As hopping between interstitial positions in disilicon dinitride oxide (space group Cmc2₁, #36) (path: the lowest for long-range travel along one line, charge -1) was studied in hybrid DFT (HSE06) (remark: not checked against measurements), where its migration barrier equals 0.73 eV.
Within PBEsol + Kubo-Greenwood, hydrogen atoms randomly occupying carbon lattice sites in tungsten monocarbide (space group P6̄m2, #187) (C-site fraction 24%, overall site fraction 11.8/100, no phonons, direction-averaged) (remark: not checked against measurements; not fully relaxed) is found to have a residual resistivity of 159 μΩ cm and a residual resistivity per defect concentration of 14 μΩ cm per % of sites.
the reaction Ni(iPr-dad)2* → Ni(CH3CH(CH3)NCHCHNC(CH3)CH3)(iPr-dad)* + H* on Ni/Si-terminated NiSi(111) precovered with 13.0 Si per nm² (1.54 nm² cell, iPr-dad: 1,4-diisopropyl-1,4-diazabutadiene) was studied in r2SCAN+rVV10//rev-vdW-DF2 (remark: the same calculation in rev-vdW-DF2 missed its lab check on clean surfaces' barriers; the search may have missed a lower arrangement of the layer; it binds differently on the clean surface; the clean surface's cell may differ in width), where its energy of the transition state less that on the clean surface, both relative to the gas equals 0.88 eV.
Within hybrid DFT (HSE06), a N–Al defect pair (N_O–Al_Hf) in monoclinic hafnium(IV) oxide (space group P2₁/c, #14) (charge -1, spin 1/2, on the O site with 3 Hf at a mean 2.08 Å, about C1 symmetry, nucleus: O with 3 Hf at 2.04 to 2.14 Å, 2.81 Å from the atom with the most spin) (remark: this charge is never the stable one) is found to have an isotropic ¹⁷O hyperfine coupling a of -11.3 MHz, an axial ¹⁷O hyperfine coupling b (A∥ = a + 2b) of -4.93 MHz, a quadrupole coupling eQVzz/h of ¹⁷O of 0.92 MHz, a field-gradient asymmetry η of 0.54, a net spin on the atom (in its Voronoi cell) of 0.029 electrons and a net s spin on the atom (in its PAW sphere) of 0.002 electrons.
an isolated pair of neutral S and Hg atoms (lowest electronic state found, head-on collision, by centre-of-mass energy) was studied in scalar-relativistic Hartree-Fock (remark: not checked against measurements), where its distance of closest approach (at 1 eV) equals 2.114 Å, its distance of closest approach (at 3 eV) equals 1.899 Å, its distance of closest approach (at 10 eV) equals 1.622 Å, its distance of closest approach (at 30 eV) equals 1.366 Å, its distance of closest approach (at 100 eV) equals 1.081 Å and its distance of closest approach (at 300 eV) equals 0.845 Å.
Within ωB97M-V//r2SCAN+rVV10, BCl₃ on a-SiO₂ with 4.1 F per nm² (0.69 intact molecules per nm²) (remark: not checked against measurements; one small patch, and a learned potential made the glass; the surface is metastable, as it has a lower form; at best metastable, as a reacted form is lower in r2SCAN+rVV10) is found to have an adsorption energy (negative if bound) of -0.54 eV.
Within DFT (r2SCAN), an O atom (bonded to 1 In and 2 Zn at 1.89 to 2.09 Å) in amorphous InGaZnO4 (cooled at 270 K/ps) (defect-free, quenched sample 2) (remark: such values missed their lab check; a learned potential made the glass) is found to have a quadrupole coupling C_Q of ¹⁷O of 1.73 MHz and a field-gradient asymmetry η of 0.39.
Within a collision-limit estimate on PBE0-D3(BJ), the gas-phase reaction AlCl2(NHMe) → AlCl2 + NHMe (remark: not checked against measurements) is found to have a log10 of an upper bound on the high-pressure rate constant in s⁻¹ (200 °C) of -24.5, a log10 of an upper bound on the high-pressure rate constant in s⁻¹ (300 °C) of -16.9 and a log10 of an upper bound on the high-pressure rate constant in s⁻¹ (400 °C) of -11.6.
Within rev-vdW-DF2, adsorbed CH₃C(CH₃)OH on Cu(111) is found to have a net Bader charge on the adsorbate of -0.20 e, a work function change on adsorption (one adsorbate per 0.9 nm²) of -0.60 eV and a highest harmonic wavenumber of the adsorbate of 3553 cm-1.
Within DFT-PBEsol, a 5-atom Pt cluster on bare TiN(100) (unreacted with the surface) (remark: the same calculation in r2SCAN+rVV10 missed its lab check; a larger cell may hold a lower, longer shape) is found to have an energy of the heaped or upright form less the flat-lying form of -0.67 eV.
Within PBEsol on rescaled r2SCAN geometries, F hopping between interstitial positions in zirconium(III) nitride (space group Fm3̄m, #225) (remark: not checked against measurements) is found to have a migration barrier for diffusion in three dimensions (without zero-point energy) of 1.89 eV and a migration barrier for diffusion in three dimensions (with zero-point energy from r2SCAN) of 1.86 eV.
Within ωB97M-V//ωB97X-D3(BJ) (ωB97X-V for some structures), the reactant complex of the gas-phase oxidative addition Ru(cymene) + SiH2Cl2 → RuH(SiHCl2)(cymene) (triplet; cymene: p-cymene) (remark: not checked against measurements) is found to have an enthalpy at 298 K relative to the separated reactants of -20.8 kJ/mol.
The etch step COF2(g) → COF (on 1 O and 1 Zr) + F (on 1 Zr) (COF2 breaking its C-F bond) on bare (1̄11) surface of monoclinic ZrO₂ (cell area 1.33 nm²) was studied in HSE06-D3(BJ)//r2SCAN+rVV10, where its computed gap of the thin slab with its surface states (before the step) equals 5.25 eV, its highest occupied level of the slab (before the step, relative to vacuum) equals -7.57 eV, its lowest unoccupied level of the slab (before the step, relative to vacuum) equals -2.32 eV and its computed gap of the thin slab with its surface states (with the products adsorbed) equals 5.27 eV.
the reaction cyclo[CCCH2CH2CCHCH2CH2]* → cyclo[CCCH2CH2CCCH2CH2]* + H* on Ir(211) was studied in r2SCAN+rVV10//rev-vdW-DF2 (remark: the same calculation in rev-vdW-DF2 missed its lab check; a much lower path may exist), where its activation barrier from the adsorbed reactant equals 1.40 eV.
Within rev-vdW-DF2//r2SCAN+rVV10, the etch step H2O2(g) → H2O (near the surface, with no covalent bond to it) + O (on a further Si and a further Si), with the surface's Si-Si parted (the first reaction of H2O2 near the Si-Ge back bond of (*Ge)2(*GeH)SiH; Ge in place of three of the site's Si neighbours) on H-terminated Si(100)-(2×1), one H per dimer atom (1.18 nm² supercell) (remark: not checked against measurements) is found to have an adsorption energy before reaction (negative if bound) of -0.26 eV and a reaction energy (from the separated reactants to the product) of -4.63 eV.
calcium disilicide (space group R3̄m, #166) (0.2 at.% Ca-rich) was studied in r2SCAN + dilute-defect thermodynamics (remark: this method missed its lab check on diffusion in compounds), where its effective activation energy at 300 °C of diffusion by the Ca vacancy, formation plus migration (in the basal plane) equals 3.67 eV, its effective activation energy at 300 °C of diffusion by the Si vacancy, formation plus migration (in the basal plane) equals 0.62 eV, its effective activation energy at 300 °C of diffusion by the divacancy, formation plus migration (in the basal plane) equals 3.36 eV, its effective activation energy at 300 °C of diffusion by the Ca interstitial, formation plus migration (in the basal plane) equals 3.42 eV and its effective activation energy at 300 °C of diffusion by the Si interstitial, formation plus migration (in the basal plane) equals 3.24 eV.